crystal  space group  system  functional  calculated energy gap [eV]
Ag0.75Cu1.25CdGeS4  Pmn2_1, #31  random substitutional alloy  HSE06  1.62
Hf0.741Ti0.259Se2  P-3m1  random alloy  HSE06  0.82
CaSn0.75Zr0.25O3  Pnma  random alloy  HSE06  4.75
gadolinium tantalum oxide Gd3TaO7  P-1, #2  -  r2SCAN  3.84
In0.25Sc0.75TaO4  P2/c  random alloy  HSE06  5.65
YNb0.75Ta0.25O4  C2/c  random alloy  HSE06  5.27
Ta2V0.5Fe0.5O6  P42/mnm  random alloy  HSE06  1.60
Mo0.641W0.359S2  R3m, #160  random substitutional alloy  HSE06  1.48